Calculated properties

Na2HPO4 [P2_1, monoclinic], Cl_{O} (site 4 of 4), 1 in 16
functional: SevenNet-l3i5 (machine-learned potential)
ΔE_sub: 2.99 eV